Calculated properties

Bi2IrMg6 in Immm by r2SCAN+rVV10 -> plasma frequency 3.04 eV, Fermi velocity v$_{F}$ (rms) 5.34 ×10⁵ m/s, ρλ 31.4 ×10⁻¹⁶ Ω m², smallest principal plasma frequency 2.73 eV, maximum plasma frequency 3.27 eV, product of resistivity and electron mean free path along the most favourable axis 27.9 ×10⁻¹⁶ Ω m²
Ti$_{2}$Ru$_{3}$Si in Cmmm by DFT-r2SCAN -> plasma frequency 2.36 eV, Fermi velocity v$_{F}$ (rms) 4.73 ×10⁵ m/s, ρλ 43.9 ×10⁻¹⁶ Ω m², smallest principal plasma frequency 1.97 eV, maximum plasma frequency 2.56 eV, product of resistivity and electron mean free path along the most favourable axis 37.3 ×10⁻¹⁶ Ω m²